DFT results

Na₃La₉O₃(BO₃)₈ (P6̄2m) / r2SCAN / m*_DOS (electrons): 1.4 m_0 / NC (300 K): 4.3e+19 cm⁻³ / energy difference between the first and second conduction bands: 0.28 eV / hole eff. mass: 2.8 m_0 / hole density-of-states effective mass: 3.7 m_0 / valence-band effective DOS at 300 K: 1.8e+20 cm⁻³
KCrGeSe₃ (P2₁/m) / r²SCAN+rVV10 / m*_DOS (electrons): 0.97 m_0 / NC (300 K): 2.4e+19 cm⁻³ / gap to the next-higher conduction band in the same spin channel: 0.01 eV / energy separation to the opposite-spin conduction band minimum: 0.54 eV / hole eff. mass: 0.59 m_0 / hole density-of-states effective mass: 0.99 m_0
Cs₄Pu₃O₁₀ (Amm2) / r2SCAN / m*_DOS (electrons): 4.9 m_0 / NC (300 K): 2.7e+20 cm⁻³ / gap to the next-higher conduction band in the same spin channel: 0.00 eV / energy separation to the opposite-spin conduction band minimum: 0.30 eV / hole eff. mass: 5.5 m_0 / hole density-of-states effective mass: 4.1 m_0
Ra₃HgNb₂O₉ (P3̄m1) / r2SCAN / m*_DOS (electrons): 1.9 m_0 / NC (300 K): 6.5e+19 cm⁻³ / energy difference between the first and second conduction bands: 0.19 eV / hole eff. mass: 0.86 m_0 / hole density-of-states effective mass: 5.3 m_0 / valence-band effective DOS at 300 K: 3e+20 cm⁻³
RbReCl₄ (Cmcm) / r²SCAN+rVV10 / m*_DOS (electrons): 6.6 m_0 / NC (300 K): 4.2e+20 cm⁻³ / energy difference between the first and second conduction bands: 0.00 eV / hole eff. mass: 4.2 m_0 / hole density-of-states effective mass: 3.9 m_0 / valence-band effective DOS at 300 K: 2e+20 cm⁻³
NaBiCoF₆ (P3̄1c) / r²SCAN+U / m*_DOS (electrons): 28 m_0 / NC (300 K): 3.7e+21 cm⁻³ / gap to the next-higher conduction band in the same spin channel: 0.00 eV / hole eff. mass: 22 m_0 / hole density-of-states effective mass: 15 m_0 / valence-band effective DOS at 300 K: 1.5e+21 cm⁻³
α-nickel(II) sulfide (P6₃/mmc) / r2SCAN / m*_DOS (electrons): 2.9 m_0 / NC (300 K): 1.3e+20 cm⁻³ / gap to the next-higher conduction band in the same spin channel: 0.12 eV / hole eff. mass: 0.85 m_0 / hole density-of-states effective mass: 1.6 m_0 / valence-band effective DOS at 300 K: 5e+19 cm⁻³
Na₃(SeO₄)F (P4̄3m) / r2SCAN / m*_DOS (electrons): 0.57 m_0 / NC (300 K): 1.1e+19 cm⁻³ / energy difference between the first and second conduction bands: 3.44 eV / hole eff. mass: 14 m_0 / hole density-of-states effective mass: 37 m_0 / valence-band effective DOS at 300 K: 5.7e+21 cm⁻³
HPO₃ (P2₁/c) / r²SCAN+rVV10 / m*_DOS (electrons): 0.61 m_0 / NC (300 K): 1.2e+19 cm⁻³ / energy difference between the first and second conduction bands: 0.66 eV / hole eff. mass: 3.3 m_0 / hole density-of-states effective mass: 11 m_0 / valence-band effective DOS at 300 K: 8.6e+20 cm⁻³
NaAc₂TaS₆ (R3̄) / r²SCAN+rVV10 / m*_DOS (electrons): 2.7 m_0 / NC (300 K): 1.1e+20 cm⁻³ / energy difference between the first and second conduction bands: 0.21 eV / hole eff. mass: 0.55 m_0 / hole density-of-states effective mass: 0.55 m_0 / valence-band effective DOS at 300 K: 1e+19 cm⁻³
KNaSe₃ (Cmc2₁) / r²SCAN+rVV10 / m*_DOS (electrons): 1.9 m_0 / NC (300 K): 6.5e+19 cm⁻³ / energy difference between the first and second conduction bands: 0.60 eV / hole eff. mass: 1.7 m_0 / hole density-of-states effective mass: 4.4 m_0 / valence-band effective DOS at 300 K: 2.3e+20 cm⁻³
Y2BiPuO8 (Cmmm) / r2SCAN / m*_DOS (electrons): 12 m_0 / NC (300 K): 1e+21 cm⁻³ / gap to the next-higher conduction band in the same spin channel: 0.02 eV / hole eff. mass: 0.74 m_0 / hole density-of-states effective mass: 3.4 m_0 / valence-band effective DOS at 300 K: 1.6e+20 cm⁻³